{"compound": "La5AgSe8", "space_group": "I-4", "method": "HSE06 hybrid DFT", "calculated band gap [eV]": 2.1}
{"compound": "MnK2GeCl6", "space_group": "P-1", "method": "r2SCAN+U+rVV10", "calculated band gap [eV]": 3.1}
{"compound": "ThLiRbTe3", "space_group": "Cmcm", "method": "HSE06 hybrid DFT", "calculated band gap [eV]": 2.2}
{"compound": "Ca2BrClF2", "space_group": "P4mm", "method": "HSE06 hybrid DFT", "calculated band gap [eV]": 6.8}